DFT results

1. (110) TaW$_2$Mo surface (F$\bar{4}$3m), 6.7-Å-thick slab: GGA-PBEsol surface formation energy 3.45 J/m2
2. Fe6AlSi5 (Immm), (001) surface, 11.7 Å film: PET-OMat-S (machine-learned potential) surface formation energy 1.89 J/m2
3. (110) Heusler VCo$_2$Ga surface, 8.0-Å-thick slab: r²SCAN (remark: doubtful) surface formation energy 2.46 J/m2
4. V3Rh2Pt (P4/mmm), (110) surface, 5.7 Å film: r2SCAN+rVV10+SOC surface formation energy 3.12 J/m2
5. (11$\bar{2}$0) SrMgGa$_4$ surface (P$\bar{6}$m2), 11.0-Å-thick slab: HISS (remark: doubtful: it includes the strain energy of another functional's geometry) surface formation energy 0.78 J/m2
6. (11$\bar{2}$0) CoNiCu$_3$ surface (R3m), 7.4-Å-thick slab: SOGGA (remark: doubtful: it includes the strain energy of another functional's geometry) surface formation energy 2.41 J/m2
7. (110) Y$_2$TeSe surface (P4mm), 5.8-Å-thick slab: GGA-PBEsol surface formation energy 0.40 J/m2
8. BaY4In5 (P4/mmm), (110) surface, 8.0 Å film: HSE (remark: doubtful: it includes the strain energy of another functional's geometry) surface formation energy 0.79 J/m2
9. (110) Hf$_2$MoRu surface (P4/mmm), 9.1-Å-thick slab: r²SCAN surface formation energy 2.48 J/m2
10. (11$\bar{2}$0) LiSn$_3$BiTe$_5$ surface (R3m), 8.8-Å-thick slab: HSE surface formation energy 0.21 J/m2
11. (001) Pd$_4$Al surface (P2$_1$3), 13.2-Å-thick slab: HSE (remark: doubtful: it includes the strain energy of another functional's geometry) surface formation energy 1.55 J/m2
12. Hf4VN4 (I4/m), (110) surface, 9.8 Å film: r²SCAN surface formation energy 2.89 J/m2
13. ScCu2Al (Fm-3m), (110) surface, 6.5 Å film: rVV10 (remark: doubtful: it includes the strain energy of another functional's geometry) surface formation energy 1.60 J/m2
14. Au4Cu (I4/m), (100) surface, 9.6 Å film: HSE (remark: doubtful: it includes the strain energy of another functional's geometry) surface formation energy 1.16 J/m2; vs measured: Cu0.2Au0.8 (alloy): mean surface energy = 1.14 J/m² (1123 K)
15. (10$\bar{1}$0) Hf$_5$MoN$_6$ surface (P$\bar{6}$2m), 4.6-Å-thick slab: GGA-PBEsol surface formation energy 2.76 J/m2
16. (101) V$_8$W surface (I4/mmm), 11.3-Å-thick slab: GGA-PBEsol surface formation energy 2.93 J/m2
17. AuNiSb (F-43m), (110) surface, 10.6 Å film: r²SCAN surface formation energy 0.94 J/m2
18. (001) Ag$_4$Si surface (P$\bar{4}$2$_1$c), 8.6-Å-thick slab: LDA (remark: doubtful: it includes the strain energy of another functional's geometry) surface formation energy 1.49 J/m2
19. MgHfZn (P4/nmm), (100) surface, 4.8 Å film: BEEF-vdW surface formation energy 1.35 J/m2
20. (100) D022 vanadium trialuminide surface, 5.6-Å-thick slab: r²SCAN (remark: doubtful: it includes the strain energy of another functional's geometry) surface formation energy 2.04 J/m2
21. (110) BaCu$_4$P$_2$ surface (C2/m), 3.8-Å-thick slab: GGA-PBEsol surface formation energy 1.03 J/m2
22. (110) K$_2$LiGaAs$_2$ surface (Cmce), 4.8-Å-thick slab: GAM (remark: doubtful: it includes the strain energy of another functional's geometry) surface formation energy 0.30 J/m2
23. (110) YRhPdIn surface (F$\bar{4}$3m), 7.0-Å-thick slab: PET-OMat-S (machine-learned potential) surface formation energy 0.95 J/m2
24. FrRb4H5 (Immm), (100) surface, 4.2 Å film: GGA-PBEsol surface formation energy 0.21 J/m2
25. pyrite-type GeN2 (Pa-3), (001) surface, 11.7 Å film: LDA (remark: doubtful: it includes the strain energy of another functional's geometry) surface formation energy 2.07 J/m2
26. (101) U$_2$SbN$_2$ surface (I4/mmm), 10.9-Å-thick slab: GGA-PBEsol surface formation energy 1.48 J/m2
27. ZrAgAl (P-6m2), (11-20) surface, 4.5 Å film: r²SCAN surface formation energy 1.60 J/m2
28. (010) Sr$_2$AgAl surface (P2$_1$/m), 11.6-Å-thick slab: GGA-PBEsol surface formation energy 0.67 J/m2
29. (101) D1a MoNi$_4$ surface, 11.9-Å-thick slab: AM05 (remark: doubtful: it includes the strain energy of another functional's geometry) surface formation energy 3.41 J/m2
30. CoPtCu (I4mm), (110) surface, 11.3 Å film: GGA-PBEsol surface formation energy 2.33 J/m2
31. (001) FeCoNi$_3$ surface (Cmcm), 13.9-Å-thick slab: LDA (remark: doubtful: it includes the strain energy of another functional's geometry) surface formation energy 3.24 J/m2
32. HfNbN2 (Pbcm), (010) surface, 10.5 Å film: HSE (remark: doubtful: it includes the strain energy of another functional's geometry) surface formation energy 2.12 J/m2